{"formula": "Al₂SeS", "sg": "P3m1, no. 156", "xc": "PBE+D3(BJ)", "K_0 [GPa]": 32}
{"formula": "Mo₄FeCoB₄", "sg": "P4/m, no. 83", "case": "-2% (110) biaxial strain", "xc": "GGA-PBE", "density of electronic states g(E) within roughly 0.2 eV on either side of the Fermi level [states/eV per atom]": 0.560, "DOS spin polarization near E_F [%]": -16.96, "highest spin magnetic moment among all atomic sites [μB]": 1.763, "E_strain [meV per atom]": 16.03, "average of the two in-plane principal stresses (tension taken as positive) [GPa]": -12.34}
{"formula": "GeBi₂Te₄", "case": "two-dimensional (2D) nanosheet, uniaxial Δa/a_0 = +2% at fixed transverse dimensions, with a the shortest lattice vector", "xc": "PW91", "conduction band minimum below the vacuum level [eV]": 4.3}
{"formula": "HfTa₂NbC₄", "sg": "P2/m, no. 10", "xc": "GGA-PBEsol", "E_form [eV atom⁻¹]": -0.8}
{"formula": "GaBNP", "sg": "P6̄m2, no. 187", "case": "(0001) in-plane biaxial strain of +1%, no out-of-plane cell relaxation", "xc": "HSE06@PBE", "theoretical smallest direct gap [eV]": 1.381}
{"formula": "rock-salt LaP", "case": "(001) in-plane biaxial strain of +2.4%, no out-of-plane cell relaxation", "xc": "PBE0", "remark": "doubtful: the step to a band edge, which was taken from another method's bands, may not hold here", "theoretical smallest direct gap [eV]": 1.263}
{"formula": "CuPt-ordered InGaAs₂", "sg": "R3m, no. 160", "case": "+0.8% (0001) biaxial strain", "xc": "PET-OMat-S (machine-learned potential)", "E_strain [meV per atom]": 1.189, "average of the two in-plane principal stresses (tension taken as positive) [GPa]": 0.882}
{"formula": "LiHg", "sg": "P6̄m2, no. 187", "xc": "GGA-PBE", "density ρ [g cm⁻³]": 8.368, "⟨d_NN⟩ [Å]": 2.854, "lattice parameter a [Å]": 3.377, "c [Å]": 4.169, "⟨d⟩ from the Hg site to its 12 NNs [Å]": 3.116}
{"formula": "BN", "sg": "P-6m2", "case": "+2% biaxial strain in the (0001) plane", "xc": "rev-vdW-DF2", "lowest zone-centre optic mode frequency (negative when imaginary) [cm^-1]": 56.19}
{"formula": "AlLuO₃", "sg": "P3m1, no. 156", "xc": "WC", "theoretical smallest direct gap [eV]": 2.719}
{"formula": "ZrHfO₄", "sg": "P2₁, no. 4", "case": "same cell size and shape as ZrTiO₄", "xc": "GGA-PBE", "remark": "doubtful", "directionally averaged hole effective mass (harmonic mean) [m_e]": 2.072}
{"formula": "In₃AlO₆", "sg": "R3, no. 146", "case": "+1.6% (0001) biaxial strain", "xc": "WC", "theoretical smallest direct gap [eV]": 1.436}
{"formula": "ZrTa3Si4", "sg": "Pmm2", "xc": "GGA-PBEsol", "E_form [eV atom⁻¹]": -0.4}
{"formula": "Ti₂Sn", "sg": "P6₃/mmc, no. 194", "case": "at 10 gigapascals", "xc": "GGA-PBE", "remark": "doubtful", "density of electronic states g(E) within roughly 0.2 eV on either side of the Fermi level [states/eV per atom]": 0.491}
{"formula": "LiAlS₂", "sg": "R3m, no. 160", "xc": "LAK", "volume [Å^3/atom]": 20}
{"formula": "In₂GaAlSe₆", "sg": "R3, no. 146", "xc": "MACE-MPA-0 (machine-learned potential)", "lowest zone-centre optic mode frequency (negative when imaginary) [cm^-1]": 31.58}